[HSE06 hybrid DFT] ruthenium nickel phosphide (RuNiP) (F-43m): calculated band gap = 0.00 eV